[r2SCAN+rVV10] bare C54-TiSi2(001) slab, reaction Ru(acac)2(CO)2 → Ru(acac)2(CO)* + CO* (with further changes of bonds; Ru(acac)2(CO)2 = bis(acetylacetonato)dicarbonylruthenium), surface cell area 1.57 nm² (remark: not checked against measurements; other bonds change too; the slab has a lower form): final-state energy with products adsorbed, relative to reactants at infinite separation = -3.33 eV
[r2SCAN+rVV10] one Zn atom on free-standing pristine monolayer 1T-PtSe2, at its deepest site: Hirshfeld spin moment of Zn = 0.00 μB, net spin magnetization = 0 μB
[GGA-PBEsol] perovskite cell of 4 SrTiO3 units with co-substitution of 1 Sr by La and 1 O by N, 0 K clamped monodomain response, lowest-energy atomic arrangement found, zero-stress geometry in P1, axes apc ≤ bpc ≤ cpc (remark: the same calculation in r2SCAN+rVV10 missed its lab check; the cell is polar, so this may be a frozen ferroelectric's response; omits the quantum motion that keeps real SrTiO3 non-polar): lowest principal value of the static dielectric constant κ = 120, intermediate principal static dielectric constant = 189, static dielectric constant εs (largest principal component) = 266
[transition-state theory on ωB97M-V//r2SCAN+rVV10] a-HfO2 (6.7 OH/nm²), reaction [C4H9S]* + Hf(OtBu)4 → OtBu* + [C4H9S]Hf(OtBu)3 (Hf(OtBu)4 = tetrakis(tert-butoxo)hafnium) at a full inhibitor layer of butanethiol (bound by BuSH + OH* → C4H9S* + H2O; 3.3 per nm²), 1.19 nm² periodic slab, gas held at 10 Pa (remark: not checked against measurements; crowded by its periodic images; from a constrained structure, not a true saddle; one patch of a glass that a learned potential made; the separated products may be too high; with estimated vibrations): log10(r_net / s⁻¹) per site at 150 °C, competing reactions neglected = -12.8, log10(r_net / s⁻¹) per site at 250 °C, competing reactions neglected = -11.8, log10(r_net / s⁻¹) per site at 350 °C, competing reactions neglected = -11.1
[r²SCAN] amorphous indium gallium zinc oxide with an atomic ratio of In:Ga:Zn = 4:1:1, O atom (bonded to 2 In and 1 Ga; to 3 In and 1 Ga without the defect; 2.64 Å from the defect) at interstitial H (charge -1; as H on metal; nearest metals In at 1.9 Å, In at 2.0 Å, Ga at 2.8 Å, In at 3.0 Å and In at 3.1 Å) (remark: such values missed their lab check; a learned potential made the glass; usually not the lowest form at this charge): C_Q (e²qQ/h) of ¹⁷O = 4.36 MHz, ηQ = 0.33
[r2SCAN + Boltzmann transport with a constant relaxation time] CsCl-type RhIn, r2SCAN-relaxed structure (remark: this method missed its lab check on Hall coefficients for a constant mean free path; the lattice has imaginary phonons at 295 K in one or more functionals; the mean Hall coefficient's sign depends on the scattering that is assumed): ordinary Hall coefficient for ωcτ ≪ 1 at 295 K (RH < 0 for electrons) = 1.81 ×10⁻¹⁰ m³/C
[PBEsol + dilute-defect thermodynamics] NiSi (nickel monosilicide) (space group Pnma), 0.2 atomic percent excess silicon (remark: the same calculation in r2SCAN missed its lab check on diffusion in compounds; a lower path may exist): Ea^eff (V_Ni, a axis, 300 °C), formation + migration = 2.61 eV, effective activation energy for diffusion along a via the Ni antisite-vacancy pair at 300 °C (formation + migration) = 8.62 eV, effective activation energy for diffusion along a via the Si antisite-vacancy pair at 300 °C (formation + migration) = 2.15 eV
[HSE06 (partly with r2SCAN force constants) + T-matrix and Boltzmann transport] wurtzite BeO (space group P63mc), B on Be's site, charge -1, B relaxed off the site, no free-carrier scattering, averaged over directions (remark: the same calculation in r2SCAN missed its lab check on dopants that give free carriers; the defect's scattering is probably a little low): defect density threshold for 10% suppression of κph at T = 300 K = 5e+18 per cm³, defect density threshold for 50% suppression of κph at T = 300 K = 5.5e+19 per cm³
[r2SCAN+rVV10] tetragonal (P42/nmc) HfO2 with Sn on 25% of the cation sites, stress-free, one quasi-random Hf24Sn8O64 cell (remark: the tetragonal cell is distorted, and is tetragonal only on average): Q_Bader(Sn), mean = 2.59 e, Q_Bader(Hf), mean = 2.74 e, Q_Bader(O), mean = -1.35 e
[r2SCAN+rVV10] clean NiAl (110) facet, Mo(CO)6 adsorbed, surface cell area 0.92 nm² (remark: not checked against measurements): molecular adsorption energy (negative if bound) = -0.91 eV
[HSE06] 4H-carborundum, copper-for-silicon substitution, 4H polytype, charge -2, spin 1/2, on the hexagonal site of Si, about Cs symmetry, nucleus: C with 3 Si at 1.82 to 1.85 Å and 1 Cu at 2.01 Å, 2.01 Å from the atom with the most spin, mean of 2 alike: carbon-13 contact hyperfine coupling = 42.6 MHz, ¹³C anisotropic hyperfine parameter b (A∥ = a + 2b) = 17.4 MHz, ∫(ρ↑ − ρ↓) dV over the atom's Voronoi cell = 0.175 electrons, s-orbital spin population in the atom's PAW sphere = 0.009 electrons, p-projected spin magnetization within the atom's PAW sphere = 0.093 electrons
[transition-state theory on r2SCAN+rVV10] a-Al2O3 (7.2 OH/nm²), reaction O-H* + MoO2Cl2 → O-MoO2Cl* + HCl at a full inhibitor layer of phenol (bound by phenol + OH* → C6H5O* + H2O; 3.6 per nm²), less one molecule per cell,, 1.11 nm² periodic slab, gas held at 10 Pa (remark: not checked against measurements; one patch of a glass that a learned potential made; the slab has a lower form; with estimated vibrations): Arrhenius activation energy of the reaction from the adsorbed state at 400 °C = 1.03 eV, log10 of the forward prefactor in s⁻¹ at 400 °C, with the adsorbed state as the initial state = 13.2, log10 of the rate constant from the adsorbed state in s⁻¹ at 400 °C = 5.5, log10 kr (reverse reaction, kr in s⁻¹) at 400 °C = 9.8, Arrhenius activation energy for desorption of the gaseous product at 400 °C = 0.42 eV, log10(A_des / s⁻¹) for the gaseous product at 400 °C = 15.8
[HSE06 ΔSCF on r2SCAN geometries] amorphous In-Ga-Zn oxide (In:Ga:Zn = 3:1:1), Ga atom (neighbours O at 1.86, 1.90, 1.97 and 2.03 Å; H at 1.67 Å; nearest metal Zn at 2.94 Å; 1.67 Å from the defect) at an O vacancy holding two H (charge +2; as one H on metal and a hydroxyl; the missing O was bonded to 3 In and 1 Ga; nearest metals Ga at 1.7 Å, In at 2.3 Å, In at 2.6 Å, In at 2.9 Å and In at 3.3 Å) (remark: not checked against measurements; a learned potential made the glass; without the cell's charged background, about 0.2 eV higher per unit of positive charge): Ga 2p chemical shift in binding energy, referenced to the average of all Ga sites in the defect-free film = 0.16 eV
[r2SCAN ΔSCF on r2SCAN+rVV10 geometries] clean (110)-oriented RuAl surface, Cl atom (in Cl2Si; bonded to Si; one of 2 alike) of reacted SiHCl3 (split into Cl2Si (on Ru), H (on Ru) and Cl (on Al and Ru)), adsorbed at a surface density of 1.00 × 10¹⁴ per cm² (remark: not checked against measurements; other products may be lower): ΔEB(Cl 2p3/2) relative to Si-bonded Cl in SiHCl3 gas with the surface's pre-adsorption work function added = -3.29 eV, Cl 2p3/2 CLS in the initial-state approximation, relative to Cl bonded to Si in gas-phase SiHCl3, after addition of the adsorbate-free slab's work function = -0.72 eV, final-state relaxation contribution to the Cl 2p3/2 chemical shift from chlorine bonded to silicon in the free SiHCl3 molecule, vacuum-referenced by adding the adsorbate-free surface's work function = -2.57 eV
[HSE06-D3//r2SCAN+rVV10] In(NMe2)3 adsorbed on hydroxylated bixbyite In2O3(111), with 3.4 bridging OH per nm², coverage 0.56 per nm², intact (remark: not checked against measurements; counts from the monomer, though the vapour can be largely dimers; at best metastable, as a reacted form is lower in r2SCAN+rVV10; a bond of the surface opens): adsorption energy E_ads (negative = exothermic) = -3.15 eV
[r2SCAN-D4//ωB97X-D3(BJ)] gas-phase dissociation SiMe2(NH2)2 → SiMe2(NH2) + NH2 (remark: not checked against measurements): BDE(0 K) = 4.37 eV
[HSE06 on r2SCAN geometries] amorphous InZnO_x (In/Zn = 1/3), O atom (bonded to 2 In and 2 Zn; 2.62 Å from the defect) at an O vacancy (charge +2; the missing O was bonded to 1 In and 4 Zn; nearest metals Zn at 2.0 Å, Zn at 2.0 Å, In at 2.3 Å, Zn at 2.8 Å and Zn at 2.9 Å) (remark: such values missed their lab check; a learned potential made the glass; the sign means little, as η is near 1): C_Q (e²qQ/h) of ¹⁷O = 2.19 MHz
[HSE06] SiO2 on Si(001), Si dangling bond (backed by three Si, a model of the Pb1 centre) with added NH2 near the interface, Si side of interface 2, d = 0.7 Å (remark: one site in one model; the site was built around H, so may be tight; a lower structure may be missing; not checked against measurements): passivation reaction energy (negative if exothermic) exchanging atoms with N2 molecules and H2 molecules (Fermi level at mid-gap of Si) = -2.21 eV, ΔE_rxn for passivation (NH3 in, 1/2 H2 out, EF at Si midgap, neg. = exothermic) = -1.09 eV
[r2SCAN+rVV10 with HSE06 band edges + a hydrogenic model with r2SCAN's band mass] alpha-germanium monotelluride (space group R3m), yttrium-for-germanium substitution, growth conditions chosen to minimise the dopant's formation energy, chemical potentials of -4.11 eV (Y) and 0 eV (Ge) referenced to the elements (remark: not checked against measurements): formation energy at the VBM for charge state 0 = 1.44 eV
[B3LYP-D4/C-PCM] the transition state in the aqueous oxidation of the Si-Si bond of Si(OH)3-SiH3 (a cluster model of silicon) by Br2, 3 further explicit waters, etchant at 1 mol/L, one-step oxidation; at this point: 2 Si-Br bonds form, Si-Si breaks and Br-Br breaks: silicon–silicon separation along the bond to the leaving group = 2.540 Å, magnitude of the imaginary wavenumber = 156 1/cm, length of the partially formed Si-Br bond = 3.022 Å, angle between the forming bond and the leaving-group bond = 62 °
[r²SCAN] InGaZnO4 (amorphous), Ga atom (with a share of the trapped electrons; neighbours O at 1.94, 2.00, 2.01 and 2.25 Å; nearest metal Ga at 3.10 Å; 1.8 Å from the defect) at an O vacancy (charge 0; the missing O was bonded to 1 In, 1 Ga and 1 Zn; nearest metals Ga at 1.8 Å, In at 2.1 Å, Zn at 2.4 Å, Ga at 2.8 Å and Ga at 3.2 Å) (remark: not checked against measurements; a learned potential made the glass; it may ionize in a larger cell; with the core hole its sign may differ): initial-state ΔBE(Ga 1s) vs. the Ga mean in the defect-free film = 0.45 eV, defect-induced initial-state shift in the Ga 1s binding energy of the same atom = 0.02 eV
[HSE06] cubic diamond (carbon), copper substitutional, net charge +1, S = 1 spin state, roughly trigonal (C_3v): N↑ − N↓ summed over all C atoms = 1.60 electrons, N↑ − N↓ summed over all Cu atoms = 0.40 electrons
[LAK on r2SCAN geometries] amorphous GaZnO_x (Ga/Zn = 5/1), O atom (neighbours Ga at 1.77 Å (which has 4 O), Ga at 1.85 Å (4 O); 2.72 Å from the defect) at an O vacancy holding one H (charge 0; as H on metal; the missing O was bonded to 3 Ga; nearest metals Ga at 1.7 Å, Ga at 2.2 Å, Ga at 2.3 Å, Zn at 3.2 Å and Ga at 3.5 Å) (remark: a learned potential made the glass; this form is never the stable one in HSE06): s-orbital spin population in the atom's PAW sphere = 0.003 electrons, p-projected spin density integrated over the atomic PAW sphere = 0.039 electrons
[ωB97M-V/C-PCM//B3LYP-D4] the aqueous cleavage of the Si-O bond of SiF3-OSiH3 (a cluster model of SiO2) by F⁻, 3 further explicit waters, etchant at 1 mol/L, associative path (remark: this method missed its lab check; the change with temperature is unreliable; rough, as its top isn't a saddle): log10 of the Eyring rate constant per bond (s⁻¹) at 80 °C and 1 M etchant = 5.0